r²SCAN run on tetragonal PbTiO3, Pt on the Ti site finished: Bader charge on Pt for defect charge state q = 0 = 1.66 e, Bader charge on Pt for defect charge state q = -2 = 0.98 e, Bader charge on Pt for defect charge state q = -4 = 0.10 e
r2SCAN+rVV10 run on orthorhombic Sb2Se3 (space group Pnma), interstitial Pt (remark: this charge state isn't settled) finished: Bader charge on Pt for defect charge state q = +4 = 0.04 e, Bader charge on Pt for defect charge state q = +2 = -0.11 e, Bader charge on Pt for defect charge state q = 0 = -0.41 e, Bader charge on Pt for defect charge state q = -2 = -0.58 e, Bader charge on Pt for defect charge state q = -4 = -0.62 e
r2SCAN+rVV10 run on wurtzite CdSe (space group P63mc), Pt on Cd's site finished: Bader charge on Pt for defect charge state q = 0 = 0.12 e, Bader charge on Pt for defect charge state q = -1 = -0.06 e
r2SCAN+rVV10 run on AlSb, Pt on the Al site (remark: this charge state isn't settled) finished: Bader charge on Pt for defect charge state q = -1 = -0.82 e